HSE06 on r2SCAN geometries run on amorphous InGaZnO4 (a-InGaZnO4), Ga atom (bonded to 4 O; 3.41 Å from the defect) at interstitial H (charge -1; as H on metal; nearest metals In at 1.9 Å, In at 2.0 Å, Ga at 3.2 Å, Ga at 3.3 Å and Ga at 3.4 Å) (remark: such values missed their lab check; a learned potential made the glass; usually not the lowest form at this charge; includes a lasting rearrangement of the glass) finished: ⁷¹Ga quadrupolar coupling constant C_Q = 23.7 MHz